DFT results

Calculations on Ta migration by the interstitial mechanism in RhSi (Pnma) (axes b < a < c) with r2SCAN yield a tantalum Bader net charge in the minimum-energy state of 1.32 e, a Ta magnetic moment in the lowest-energy configuration of 0 Bohr magnetons, a relaxation volume Ω$_{rel}$ of the lowest-energy state of 26.3 Å3, a shortest Ta–Rh interatomic distance in the most stable configuration of 2.46 Å and a shortest Ta–Si interatomic distance in the most stable configuration of 2.53 Å.
Calculations on an O vacancy near the o-HfO$_2$(100)/a-SiO$_2$ interface (5.8 Å into the orthorhombic HfO2 from interface 1, at a site bonded to 3 Hf, Fermi level at the VBM of orthorhombic HfO2, against O2 molecules) with r2SCAN (remark: one site in one model; not checked against measurements) yield a formation energy, charge state +2 of 0.65 eV, a formation energy, charge state +1 of 3.52 eV, a formation energy, charge state 0 of 6.88 eV, a formation energy, charge state -1 of 11.33 eV and a formation energy, charge state -2 of 15.85 eV.
Calculations on H$_2$O$_2$_ads → 2 OH_ads on Mo(110) (initial acac coverage 2.3 nm⁻²) (1.75 nm² cell, acac: acetylacetonate) with optB88-vdW//rev-vdW-DF2 (remark: the same calculation in rev-vdW-DF2 missed its lab check on clean surfaces' barriers; the layer has a lower arrangement that the search missed; no saddle, as the path falls straight to the products; a reactant or product has no intact minimum) yield a highest energy on the proposed pathway, relative to the vapour-phase reactant of -0.96 eV.
Calculations on a Hf atom (bonded to 5 O at 1.91 to 2.18 Å and 1 Cl at 2.74 Å; bonded to the added Cl; 2.3 Å into the amorphous HfO2 from the interface) at an O dangling bond (backed by two Hf) with Cl in place of the O (charge 0; 1.0 Å into the amorphous HfO2 from the interface) in a stack of a-HfO$_2$ on monolayer WS$_2$ with HSE06 ΔSCF on HSE06+D3(BJ) geometries (remark: atoms' shifts narrowly missed their lab check; one small model of the interface; the frozen core made Hf's shifts 21% too large in test molecules) yield a core-level shift (CLS) of Hf 4f from its mean binding energy inside the pristine (defect-free) amorphous HfO$_2$ of -0.17 eV.
Calculations on interstitial H in amorphous In2O3 (in cells of 150 atoms) (Fermi level at the conduction band minimum, against ½H2) with DD-PBE0 (remark: a learned potential made the glass; not checked against measurements) yield a standard deviation among samples of the formation energy at the energetically most favorable site, charge +1 of 0.10 eV and a sample-to-sample standard deviation of the defect formation energy at the lowest-energy site (q = -1, only hydride configurations counted at q = -1) of 0.23 eV.
Calculations on an O atom (bonded to 1 In and 3 Zn at 1.93 to 2.15 Å) in amorphous indium zinc oxide with an atomic In:Zn ratio of 1:1 (defect-free, quenched sample 7) with HSE06 on r2SCAN geometries (remark: such values missed their lab check; a learned potential made the glass) yield a ¹⁷O C_Q of -1.98 MHz.
Calculations on a freestanding 1.3-nm-thick (0001)-oriented thin film of TaN (tantalum nitride) (P$\bar{6}$m2) (9 atomic layers, both faces Ta-terminated, with 6.7 F atoms/nm² adsorbed in an ordered layer on the top face, 300 K, current along [11-20], by projection on atomic spheres) with r2SCAN (remark: a slightly lower magnetic state may exist) yield a proportion of the total ballistic conductance G$_{bal}$ in the fluorine adlayer of 0.6 %, a fraction of the ballistic conductance carried by layer 1 from the top (Ta) of 12.5 %, a fraction of the ballistic conductance carried by layer 2 from the top (N) of 0.8 %, a fraction of the ballistic conductance carried by layer 3 from the top (Ta) of 3.9 %, a fraction of the ballistic conductance carried by layer 4 from the top (N) of 0.1 % and a fraction of the ballistic conductance carried by layer 5 from the top (Ta) of 3.4 %.
Calculations on the reaction AlMe3 → AlMe2* + Me* (dissociative adsorption) on monolayer MoS2, with one top S in 16 missing (1.40 nm² cell) with HSE06-D3(BJ)//r2SCAN+rVV10 (remark: not checked against measurements; the path was followed in a higher electronic state) yield an E$_{rxn}$ (product vs. separated reactants) of -0.15 eV.
With transition-state theory on rev-vdW-DF2 with r2SCAN+rVV10's prefactor, we obtain for a single Na adatom on one-layer WS$_2$ (remark: the same calculation in r2SCAN+rVV10 missed its lab check on barriers; only a scale, as the barrier is under 3 kT) a k$_{hop}$ per path along the easiest direction (T = 25 °C) of 3.1e+11 s⁻¹, a k$_{hop}$ per path along the easiest direction (T = 100 °C) of 4.7e+11 s⁻¹, a k$_{hop}$ per path along the easiest direction (T = 250 °C) of 7.5e+11 s⁻¹ and a k$_{hop}$ per path along the easiest direction (T = 400 °C) of 9.8e+11 s⁻¹.
Calculations on an O atom (neighbours Zn at 1.91 Å (which has 4 O), Zn at 1.94 Å (5 O), In at 2.07 Å (5 O), In at 2.34 Å (6 O)) in amorphous indium zinc oxide with an atomic In:Zn ratio of 5:1 (defect-free, quenched sample 5) with LAK ΔSCF on r2SCAN geometries (remark: not checked against measurements; a learned potential made the glass) yield an O 1s chemical shift in binding energy, referenced to the average of all O sites in the defect-free film of 0.08 eV.
Calculations on an In atom (bonded to 6 O at 2.06 to 2.29 Å) (the lower in coupling of 2 such) in amorphous In-Ga-Zn-O (In:Ga:Zn = 10:1:1) (defect-free, quenched sample 5) with r2SCAN (remark: such values missed their lab check, which had only other elements; a learned potential made the glass) yield a ¹¹⁵In nuclear quadrupole coupling constant (C_Q) of -194 MHz and an asymmetry parameter η of the electric field gradient tensor of 0.46.
With HSE06, we obtain for a vacancy of B in h-BN (P63/mmc) (net spin 1 μB at charge -2 and 0 μB at charge -3, in a metastable form at charge -3) (remark: an unsure charge correction; such energies were too low in their lab check) a vertical photoionisation energy for electron release from charge state -3 of 1.22 eV, a vertical PL energy, valence band hole captured by the defect at q = -3 of 4.33 eV and a vertical photoionisation energy for hole release from charge state -2 of 5.52 eV.